First-principles data

Formula & Case & Theory & Remark & Mean initial-state Ga 1s BE shift of the 22 atoms with 4 O nearest neighbors (vs. the overall Ga mean) [eV] \\
\hline
amorphous InGaZnO4 of low density (4.75 g/cm³) & 24 Ga atoms, defect-free, quenched sample 4 & DFT-r2SCAN & not checked against measurements; a learned potential made the glass & 0.03 \\